SiH₂Cl adsorbed on the Mo(321) surface / RPBE//rev-vdW-DF2 (remark: the same calculation in rev-vdW-DF2 missed its lab check; some starts fell apart, so it may be short-lived) / formation energy taking SiH₄(g), HCl(g) and H₂(g) as reference states: -2.70 eV
gaseous CH2OH, name: hydroxymethyl radical / CCSD(T)//ωB97X-D3(BJ) (remark: the ion is at best metastable) / electron affinity (adiabatic): -0.20 eV
Rh 3-mer on monolayer hexagonal BN, unreacted with the surface / r²SCAN+rVV10 (remark: this method missed its lab check) / energy of the heaped or upright form less the flat-lying form: -0.11 eV
non-crystalline HfO₂ carrying 6.7 OH per nm² of surface, F atom (bonded to Mo, and to Hf of the surface) of intact adsorbed MoF6, coverage 0.84 per nm² / r²SCAN ΔSCF on r²SCAN+rVV10 geometries (remark: its lab check passed, but had no case like this; one small patch, and a learned potential made the glass; partly dissociated, with a bond stretched by over 18%; a bond of the surface opens) / F 1s binding energy (referenced to the vacuum level of the adsorbate-free surface, calibrated to one measured line): 689.10 eV
reaction Mo(s) + H2O2(g) → MoO2(s) + H2(g) / optB88-vdW//rev-vdW-DF2 (remark: not checked against measurements) / electronic reaction energy ΔEr: -5.19 eV / reaction free energy ΔG(T = 200 °C, pi = 1 bar for each gas): -5.03 eV / reaction free energy ΔG(T = 300 °C, pi = 1 bar for each gas): -4.96 eV / reaction free energy ΔG(T = 400 °C, pi = 1 bar for each gas): -4.90 eV
LiNbO3-type lithium tantalate, germanium at the tantalum position / r²SCAN / nearest-neighbour distance dNN of Ge (neighbour: O), charge +3: 1.74 Å / magnitude of the Ge displacement from its lattice site for defect charge +3: 0.65 Å / nearest-neighbour distance dNN of Ge (neighbour: O), charge -1: 1.87 Å / magnitude of the Ge displacement from its lattice site for defect charge -1: 0.02 Å / nearest-neighbour distance dNN of Ge (neighbour: O), charge -3: 2.08 Å / magnitude of the Ge displacement from its lattice site for defect charge -3: 0.08 Å
TaF5 adsorbed on bare C54-TiSi2(001), coverage 0.64 per nm², intact / r²SCAN+rVV10 (remark: the thin slab distorts; the surface is metastable, as it has a lower form; at best metastable, as a reacted form is lower in r2SCAN+rVV10) / shortest Ta-Si bond length between adsorbate and surface: 2.62 Å / shortest F-Ti bond length between adsorbate and surface: 2.02 Å / largest change in d(Ta–F) from the free to the adsorbed molecule: 0.203 Å
C DB backed by three Si atoms near the 4H-SiC(0001)/Al₂O₃ interface, 1.0 Å into the 4H-SiC from interface 2, the C face, (000-1), of 4H-SiC against Al2O3, total charge 0, reaction: among the atoms of C• + H2, a step that breaks C-H and Al-H and forms C-H, Al-H and Al-H / r²SCAN+rVV10 (remark: one path at one site in one model; a more direct path may be much lower; an end point may not be fully relaxed; more than one step, with one saddle converged; the same calculation in HSE06 missed its lab check) / transition-state energy, ETS, with the bare neutral dangling bond and H₂ in the gas phase as the energy zero: 1.51 eV
amorphous In-Ga-Zn oxide (In:Ga:Zn = 1:3:2), In atom (with a share of the trapped electrons; neighbours O at 2.27, 2.31, 2.38 and 2.49 Å; nearest metal Ga at 2.88 Å; 3.28 Å from the defect) at an O vacancy holding one H (charge -1; as H on metal; the missing O was bonded to 3 Ga and 1 Zn; nearest metals Ga at 2.0 Å, Ga at 2.2 Å, Ga at 2.4 Å, Zn at 2.4 Å and Ga at 3.0 Å) / r²SCAN (remark: not checked against measurements; a learned potential made the glass; it may ionize in a larger cell; metals trap two of the electrons, and in HSE06 such forms are almost never as stable as charge +1; includes a lasting rearrangement of the glass; without the cell's charged background, about 0.2 eV higher per unit of positive charge; with the core hole its sign may differ) / In 1s BE shift (initial state only) vs. mean In BE of the defect-free film: 0.21 eV / initial-state In 1s core-level binding energy shift relative to the same atom in the defect-free structure: 0.24 eV
HfCl4 adsorbed on bare rutile TiO2(110), coverage 0.87 per nm², intact / r²SCAN+rVV10 (remark: at best metastable, as a reacted form is lower in r2SCAN+rVV10) / energy cost of deforming the surface to its adsorbed geometry: 2.51 eV / deformation energy of the adsorbate: 3.52 eV / interaction term of the adsorption energy, with adsorbate and surface in their deformed geometries: -8.25 eV / ΔEc,nl on adsorption (nonlocal dispersion term): -0.66 eV / ΔE_ZPE on adsorption: 0.03 eV / ω_max of the adsorbate (harmonic): 361 cm-1
interstitial O in amorphous In-Ga-Zn oxide (In:Ga:Zn = 1:3:6), at a site where it rests at charge 0 as a peroxide ion, with O bonded to Ga at 1.93 Å, Ga at 1.95 Å, and O bonded to Zn at 1.97 Å, Zn at 2.05 Å, Fermi level at the conduction band minimum, against ½O2 / HSE06 (relaxed in HSE06) (remark: a learned potential made the glass; not checked against measurements, and a related check on crystals missed; one site in one model; includes a lasting rearrangement of the glass) / formation energy of the defect in the -1 charge state: -0.16 eV
N-for-O substitution in amorphous Ga-Zn oxide with 5 Ga to every 1 Zn, charge +1, as N bonded to an O, with O bonded to Ga at 2.00 Å, Ga at 2.01 Å, Zn at 2.41 Å, and N bonded to Ga at 1.92 Å, Ga at 1.94 Å, Ga at 2.03 Å / r²SCAN (remark: a learned potential made the glass) / bond length d(O-N): 1.495 Å / highest harmonic frequency from a partial Hessian of the defect atoms only: 826 cm-1 / q_Bader of that O: -0.91 e / q_Bader of that N: -0.88 e
amorphous In-Ga-Zn oxide (In:Ga:Zn = 5:1:6), O atom (neighbours Zn at 1.96 Å (which has 4 O), In at 2.02 Å (4 O), In at 2.12 Å (5 O)), defect-free, quenched sample 3, 1 eV broadening, energy scale calibrated to ZnO's measured peak / r²SCAN with half a core hole (remark: such values missed their lab check; a learned potential made the glass) / O K-edge absorption onset at a cross section of 0.25 Mb: 530.82 eV / centroid energy of the O K-edge absorption spectrum between 528 and 548 eV: 538.74 eV / X-ray absorption peak energy Ep (O K edge, 1st of 5 peaks): 533.0 eV / energy of the 2nd of 5 maxima in the oxygen K-edge X-ray absorption spectrum: 536.0 eV / position of the 3rd of 5 oxygen K-edge X-ray absorption peaks: 538.3 eV / energy position of peak 4 of 5 in the O K-edge X-ray absorption near-edge structure: 541.4 eV
clean Si(100)-p(2×2) with buckled dimers, N atom (bonded to 2 H and N) of intact adsorbed N2H4, coverage 0.85 per nm² / r²SCAN+rVV10 (remark: at best metastable, as a reacted form is lower) / N-H bond distance: 1.02 Å / N–N bond length: 1.46 Å / vertical position with respect to the top non-H surface atom prior to adsorption: 2.3 Å
gas-phase reaction MgClBr → MgCl + Br / ωB97M(2)//PBE0-D3(BJ) (remark: not checked against measurements) / bond dissociation enthalpy at 298 K: 389.1 kJ/mol
tetragonal (P42/nmc) phase of HfO₂ doped with Ca on 6.25% of cation sites, with 3.12% of the O sites vacant for charge compensation, clamped to the polar phase's (111) plane at -2% biaxial strain, in its own lowest orientation, one quasi-random Hf30Ca2O62 cell / r²SCAN+rVV10 (remark: this method missed its lab check; the tetragonal cell is distorted, and is tetragonal only on average) / ⟨ε^S⟩, static relative permittivity: 22.1 / static permittivity normal to the film at fixed strain, with its fourfold axis at about 55° to the film's normal: 24.1 / lowest principal clamped static permittivity ε^S: 20.0 / intermediate principal static dielectric constant at constant strain: 21.9 / largest eigenvalue of the static dielectric tensor at fixed strain: 24.4
the reaction CH3N(CH2)CH3* → CH3N(CH2)CH2* + H* on Al/Rh-terminated RhAl(110) / r²SCAN+rVV10//rev-vdW-DF2 (remark: not checked against measurements) / reaction energy E_rxn, non-interacting separate adsorbates: -0.10 eV
hexagonal lanthana in P3̄m1, hydrogen at an interstitial site, net spin 0 μB at charge +1 and 1 μB at charge 0 / DD-r²SCAN (remark: one charge is never the lowest (negative U)) / mass-weighted atomic displacement between the relaxed +1 and 0 charge states: 2.87 amu^½ Å / largest shift in atomic position between the relaxed +1 and 0 charge states: 0.12 Å
amorphous Si3N4 with 4.3 NH2 and 4.3 NH per nm², etch step (*N)3Si(NH2) + HF(g) → (*N)2SiF(NH2) + *NH (HF breaking the Si-N back bond), at the Si that starts bonded to N at 1.72, N at 1.75, N at 1.77 and N at 1.77 Å, whose 1.77 Å bond breaks, 1.16 nm² cell / rev-vdW-DF2//r²SCAN+rVV10 (remark: r2SCAN+rVV10 missed its lab check on barriers; a higher saddle may lie on the way; its edge-sharing tetrahedra may be unusually reactive; one patch of a glass that a learned potential made; one site of one small amorphous model; the saddle covers only a later part of the step; the surface is metastable, as it has a lower form) / Ea (from the adsorbed state): 1.86 eV / barrier height relative to the separated reactants: 0.89 eV
zinc-blende SiGe in F-43m, vacancy of Ge, an ordered alloy, charge -1, spin 1/2, about Cs symmetry, nucleus: Si with 4 Ge at 2.40 to 2.43 Å, 4.14 Å from the atom with the most spin / DD-PBE0 on HSE06 geometries (remark: a lower, rearranged state exists; the state is in doubt; the ground state is unsure) / spin-up minus spin-down electron count in the atom's Voronoi cell: 0.036 electrons
rhombohedral Be₁₇Nb₂ in R3̄m, r2SCAN structure / r²SCAN + Boltzmann transport with a constant relaxation time (remark: this method missed its lab check on Hall coefficients for a constant mean free path) / ordinary RH (B ∥ a, B → 0, 295 K): 4.81 ×10⁻¹⁰ m³/C / ordinary Hall coefficient R0 in the low-field limit (T = 295 K, H ∥ c, negative for electrons): 1.08 ×10⁻¹⁰ m³/C / ordinary ⟨RH⟩ (295 K, B → 0, orientation average): 3.57 ×10⁻¹⁰ m³/C
gaseous SiOCl, name: chlorooxosilicon / binary-encounter-Bethe (BEB) theory on Hartree-Fock orbitals with an ωB97M-V threshold (remark: not checked against measurements) / Maxwellian electron-impact ionization rate coefficient at Te = 2 eV: 1e-16 m³/s / Maxwellian electron-impact ionization rate coefficient at Te = 3 eV: 1e-15 m³/s / Maxwellian electron-impact ionization rate coefficient at Te = 5 eV: 7.8e-15 m³/s / Maxwellian electron-impact ionization rate coefficient at Te = 10 eV: 4.5e-14 m³/s
clean w-ZnO(101̄0), reaction ZnCl2(CO)2* + 2 H* (on O) → Zn vacancy holding 2 H + ZnCl2(CO)2(g) at a top Zn atom (originally bonded to 3 O), 1.34 nm² cell / rev-vdW-DF2//r²SCAN+rVV10 (remark: not checked against measurements; a state may be metastable) / etch product desorption energy: 2.72 eV
polar orthorhombic (Pca21) HfO2 with Y on 12.5% of the cation sites, Ge on 6.25% of the cation sites and compensating vacancies on 3.12% of the O sites, stress-free, one quasi-random Hf26Y4Ge2O62 cell, lowest unconstrained path found for polarization reversal in 32 formula units / HSE06 on r²SCAN+rVV10 geometries (remark: not checked against measurements) / ΔEsw (switching barrier): 22.6 meV per formula unit